Calculated properties

LaAu2 intermetallic (space group P6/mmm), r2SCAN-relaxed structure; r2SCAN (remark: the lattice has imaginary phonons at 295 K in one or more functionals); (ρ₀λ)_a, constant mean free path 10.9 ×10⁻¹⁶ Ω m²; ρ₀λ product along c (constant mean free path approximation) 16.4 ×10⁻¹⁶ Ω m²; ρ0λ from the directionally averaged conductivity in the constant-mean-free-path approximation 12.3 ×10⁻¹⁶ Ω m²
InGaZnO4 in a low-density amorphous state at 5.24 g/cm³, O atom (of a hydroxyl; neighbours Zn at 1.96 Å (which has 4 O), In at 2.13 Å (5 O); H at 0.966 Å; 0.97 Å from the defect) at interstitial H (charge +1; as a hydroxyl; nearest metals Zn at 2.5 Å, In at 2.7 Å, Ga at 3.2 Å, Ga at 3.4 Å and Zn at 3.5 Å); r2SCAN (remark: not checked against measurements; a learned potential made the glass; without the cell's charged background, about 0.2 eV higher per unit of positive charge; with the core hole its sign may differ); ΔEB(O 1s, initial state) with respect to the pristine-film O average 0.78 eV; defect-induced initial-state shift in the O 1s binding energy of the same atom 1.23 eV
tetragonal (P42/nmc) ZrO2 with Al on 12.5% of the cation sites and compensating vacancies on 3.12% of the O sites, stress-free, one quasi-random Zr28Al4O62 cell; PBEsol (remark: the same calculation in r2SCAN+rVV10 missed its lab check; the polar phase is strongly distorted; the tetragonal cell is distorted, and is tetragonal only on average); energy referenced to the polar Pca21 structure -31.6 meV per formula unit
a-Ga2O3, Ga atom (neighbours O at 1.85, 1.92, 1.96, 2.04, 2.09 and 2.10 Å; nearest metal Ga at 2.82 Å; 3.77 Å from the defect) at an O vacancy (charge +2; the missing O was bonded to 3 Ga; nearest metals Ga at 1.9 Å, Ga at 2.1 Å, Ga at 2.3 Å, Ga at 3.0 Å and Ga at 3.1 Å); r²SCAN ΔSCF (remark: not checked against measurements; a learned potential made the glass; includes a lasting rearrangement of the glass; without the cell's charged background, about 0.2 eV higher per unit of positive charge); Ga 2p XPS binding energy shift vs. the mean over Ga atoms in the defect-free film -0.83 eV
van der Waals stack of two identically oriented BN monolayers in the Ab Bc arrangement, +1% in-plane biaxial strain, sites labeled bottom to top, uppercase for anions and lowercase for cations; HSE06 on r²SCAN+rVV10 geometries (remark: not checked against measurements); calculated bandgap 5.76 eV
gas-phase dissociative ionization e⁻ + WO2Me2 → WO2Me⁺ + CH3 + 2 e⁻; B2GP-PLYP-D3(BJ)//ωB97X-D3(BJ) (remark: not checked against measurements); thermodynamic threshold energy at 0 K 11.95 eV
NO on Ru(0001) with every fcc hollow filled by H, non-dissociative adsorption, θ = 0.99 nm⁻²; rev-vdW-DF2 (remark: a bond of the surface opens); shortest bond from adsorbate N to surface Ru 2.05 Å
gallium nitride GaN (space group P6_3mc), wurtzite phase, under pure shear stress on the (10-10) plane in the [-12-10] direction; r2SCAN; initial shear modulus 113 GPa
low quartz (SiO2), Fe interstitial (Fe_i), total magnetization (μB): 3 for q = -1, 2 for q = -2, metastable minimum for q = -2; HSE06; offset ΔQ of the potential energy curve minima for charge states -1 and -2 11.68 amu^½ Å; ΔR_max between charge states -1 and -2 0.79 Å
clean (110) facet of Mo, reaction MoOF4 → MoOF3* + F* at a full inhibitor layer of bis(dimethylamino)dimethylsilane (bound by SiMe2(NMe2)2 → SiC6H17N2* + ½ H2; 2.0 per nm²), less one molecule per cell,, surface cell area 1.54 nm²; r²SCAN+rVV10 (remark: not checked against measurements); apparent activation energy relative to the separated reactants -4.38 eV; ETS − EIS, with the adsorbed state as initial state (IS) 0.16 eV; E(adsorbed products) − E(separated reactants) -4.71 eV
Ta (space group Im-3m), Ta vacancy at the (112) coherent twin boundary, after shear displacement parallel to the boundary plane, starting from the ideal structure; r2SCAN (remark: not checked against measurements; the reference site may not be converged; may be too low, as whole planes slid); ΔE_seg (site adjacent to the fault plane, nearest position, negative = segregation favored) 0.004 eV; segregation energy at the lowest-energy site near the fault (negative = bound) -0.383 eV
CH3CH(CH3)NC(CH3)NC(CH2)CH3* + O* -> CH3CH(CH3)NC(CH3)NC(CH2)CH2* + OH* on Cu (111); optB88-vdW//rev-vdW-DF2 (remark: the same calculation in rev-vdW-DF2 missed its lab check); activation energy relative to the separately adsorbed reactants 0.40 eV
titanium carbide TiC (space group Fm-3m), Ru interstitial migration; PBEsol on r²SCAN geometries (remark: not checked against measurements); migration energy for three-dimensional diffusion 1.43 eV; dissolution energy of Ru at the rate-limiting saddle point (reference: bulk ruthenium) 9.02 eV
isolated slab with 5 metal-atom layers built from bulk P21/c HfO2 in the (111) orientation, H2O coverage of 4 per 49 Å² on each side; r²SCAN+rVV10 (remark: not checked against measurements); interlayer separation Δz between cation planes 1 and 2 (plane 1 at the surface, two-face average) 2.816 Å; interlayer separation Δz between cation planes 2 and 3 (plane 1 at the surface, two-face average) 2.816 Å
polar orthorhombic Hf0.5Zr0.5O2 whose cation sites are 3.12% Al and 3.12% Ga, with 1.56% of the O sites vacant to compensate, 0 GPa, Hf15Zr15AlGaO63 quasirandom supercell, single configuration; r²SCAN+rVV10; mean Z* of Al 3.31 e; mean Z* of Hf 5.20 e; mean Z* of Zr 5.29 e; mean Z* of Ga 3.58 e; mean Z* of O -2.61 e
[MoO3F(OH)(H2O)]²⁻(aq), singlet state, octahedral geometry; B3LYP-D4/C-PCM with 12 explicit outer waters; average first-shell Mo–F distance 2.220 Å; mean Mo–oxo bond distance 1.749 Å; mean Mo–O(hydroxido) bond length 2.058 Å; mean Mo–O(water) bond distance 2.522 Å; number of H-bonds donated by the solute to the outer waters 3; number of hydrogen bonds accepted from outer-sphere water molecules 11
otherwise clean GaN(10-10), reaction CH3* + H* → CH4(g) (recombinative desorption) at two bonded surface atoms (Sc-CH3 and N-H), 1.32 nm² cell; transition-state theory on r²SCAN+rVV10 (remark: this method missed its lab check on barriers); log10 of k in 1/s for the activated step at a temperature of 700 °C 7.6; log10 of k in 1/s for the activated step at a temperature of 900 °C 8.4; log10 of k in 1/s for the activated step at a temperature of 1100 °C 9.0
a-GaF3, reaction Ga* + F* + Hacac(g) → Ga(acac)* + HF(g) at a top Ga atom (originally bonded to 5 F), 1.39 nm² supercell; rev-vdW-DF2//r²SCAN+rVV10 (remark: not checked against measurements; one site of one small amorphous model); ΔE_rxn for the ligand-uptake step -0.84 eV
Si(111), with one CH3 on each top Si atom, recoil ejection of Si from the surface, kick along the outward normal to the Si atom, which has 4 Si-Si bonds to the surface and lies 3.09 Å below the highest atom, 1.15 nm² cell at 0 K; RPBE on r²SCAN geometries (remark: the same calculation in r2SCAN missed its lab check on differences between elements' cohesive energies); unrelaxed removal energy of neutral Si (all atoms fixed) 8.33 eV
gaseous TeOBr2, name: dibromooxotellurium; binary-encounter-Bethe (BEB) theory on Hartree-Fock orbitals with an ωB97M-V threshold (remark: not checked against measurements); ionization rate constant Kiz for Maxwellian electrons at Te = 2 eV 2.8e-16 m³/s; ionization rate constant Kiz for Maxwellian electrons at Te = 3 eV 2.5e-15 m³/s; ionization rate constant Kiz for Maxwellian electrons at Te = 5 eV 1.7e-14 m³/s; ionization rate constant Kiz for Maxwellian electrons at Te = 10 eV 9.1e-14 m³/s
indium phosphide InP (space group F-43m), substitutional Y on the In site at the (111) intrinsic stacking fault, net charge 0, measured from its energy on the bulk site; HSE06 on r²SCAN geometries (VASP) (remark: not checked against measurements); relative energy of the site with local hexagonal stacking 0.4 Å from the fault midplane on the cation-face side -0.091 eV; relative energy of the site in a hexagonally stacked layer 3.0 Å from the fault centre towards the anion-terminated face -0.048 eV
strontium platinum antimonide SrPtSb (space group P-6m2), r2SCAN-relaxed structure; PBEsol + Boltzmann transport with a constant relaxation time (remark: the same calculation in r2SCAN missed its lab check on Hall coefficients for a constant mean free path; without dispersion, so weakly bound layers or chains may lie too far apart; so anisotropic that a polycrystal's value can lie far from the mean); ordinary Hall coefficient R0 at 295 K in a weak field parallel to a (negative for electron-like carriers) 2.15 ×10⁻¹⁰ m³/C; initial slope dρ_H/dB of the ordinary Hall resistivity at 295 K for B ∥ c (negative if electron-like) 6.40 ×10⁻¹⁰ m³/C; direction-averaged initial slope dρ_H/dB of the ordinary Hall resistivity at 295 K (negative if electron-like) 3.57 ×10⁻¹⁰ m³/C
yttrium nickel phosphide YNi2P2 (space group I4/mmm), r2SCAN-relaxed structure; r²SCAN with spin–orbit coupling + Boltzmann transport with a constant relaxation time (remark: the same calculation in r2SCAN missed its lab check on Hall coefficients for a constant mean free path); ordinary Hall coefficient R0 at 295 K in a weak field parallel to a (negative for electron-like carriers) 1.12 ×10⁻¹⁰ m³/C; initial slope dρ_H/dB of the ordinary Hall resistivity at 295 K for B ∥ c (negative if electron-like) 1.77 ×10⁻¹⁰ m³/C; direction-averaged initial slope dρ_H/dB of the ordinary Hall resistivity at 295 K (negative if electron-like) 1.34 ×10⁻¹⁰ m³/C
Rh(C2H4)2(acac) adsorbed on the Rh(211) surface, acac: acetylacetonate; detailed balance with unit sticking on r²SCAN+rVV10//rev-vdW-DF2 (remark: the same calculation in rev-vdW-DF2 missed its lab check on binding energies; the slab's lower magnetic state isn't used); log10(k_des/s⁻¹) at 200 °C -16.5; log10(k_des/s⁻¹) at 300 °C -10.2; log10(k_des/s⁻¹) at 400 °C -5.9